Calculated properties

With rev-vdW-DF2, we obtain for an adlayer of NO on Si/Ti-terminated Ti5Si3(0001) (1.44 nm² cell) (remark: the surface itself rearranges; at best metastable in rev-vdW-DF2; the program warned about an electronic state; may be far too high, as forms that rebuild the surface were set aside) a work function (9.0 per nm²) of 5.75 eV and a mean Bader charge per adsorbate (9.0 per nm²) of -1.33 e.

With rev-vdW-DF2, we obtain for CHC adlayer on Al-terminated D0_23 ZrAl₃(110) (lateral cell area: 1.47 nm²) (remark: the surface itself rearranges; lies above a mixture of thinner and denser layers in rev-vdW-DF2) a work function (10.9 per nm²) of 3.32 eV and a mean Bader charge per adsorbate (10.9 per nm²) of -1.98 e.

With r2SCAN, we obtain for a freestanding (110) thin film (t = 0.8 nm) of titanium disilicide (Cmcm) (14-layer slab, Si-terminated on both sides, outermost Si–Si interlayer spacing 0.40 Å before relaxation) (remark: this method missed its lab check on elements' work functions) a work function of 5.14 eV.

Calculations on a freestanding (112̄0) thin film (t = 1.4 nm) of Al3 Ni2 (P3̄m1) (number of atomic layers N = 7) with r2SCAN (remark: this method missed its lab check on elements' work functions) yield a work function of 4.81 eV.

Calculations on CH₃C adlayer on the Al/Ru-terminated RuAl(110) surface (lateral cell area: 1.01 nm²) with rev-vdW-DF2 yield a work function (1.0 per nm²) of 4.53 eV, a mean Bader charge per adsorbate (1.0 per nm²) of -0.59 e, a work function (2.0 per nm²) of 4.24 eV, a mean Bader charge per adsorbate (2.0 per nm²) of -0.63 e, a work function (3.9 per nm²) of 3.83 eV and a mean Bader charge per adsorbate (3.9 per nm²) of -0.64 e.

With PBEsol on rescaled r2SCAN geometries, we obtain for a freestanding (0001) thin film (t = 1.28 nm) of tungsten carbide (P6̄m2) (9 atomic layers, W-terminated on both sides, ordered H adlayer of 6.8 atoms/nm² on the top surface) (remark: this method missed its lab check on elements' work functions) a work function (mean of the top and bottom faces) of 4.71 eV.

Calculations on an adlayer of NiCp on Al-terminated NiAl(100) (1.49 nm² cell) with rev-vdW-DF2 yield a work function (2.7 per nm²) of 3.46 eV, a mean Bader charge per adsorbate (2.7 per nm²) of -1.39 e, a work function (3.3 per nm²) of 3.39 eV, a mean Bader charge per adsorbate (3.3 per nm²) of -1.42 e, a work function (4.0 per nm²) of 3.66 eV and a mean Bader charge per adsorbate (4.0 per nm²) of -1.41 e.

Calculations on a freestanding (112) thin film (t = 0.91 nm) of titanium trialuminide (I4/mmm) (TiAl3-type structure, 4-atomic-layer film) with RPBE on rescaled r2SCAN geometries (remark: this method missed its lab check on elements' work functions) yield a work function of 4.08 eV.